DFT results

formula	symmetry	system	functional	result
Ga1 O3 Rb3	C2/m, No. 12	-	r2SCAN	strongest infrared line 590 cm-1; strongest infrared line's intensity 476 km/mol; total infrared intensity 2486 km/mol; highest polar longitudinal frequency 644 cm-1
Ac1 Br1 Cl1 F1	R3m, No. 160	at 600 kelvin	r2SCAN+rVV10	lattice thermal conductivity 1.2 W/(m K); isotopically pure lattice thermal conductivity 1.2 W/(m K); lattice thermal conductivity in 100 nm grains 0.97 W/(m K); lattice thermal diffusivity 0.77 mm²/s; isochoric heat capacity 1.51 MJ/(m³ K); heat capacity weighted anharmonic linewidth percent of frequency 6.0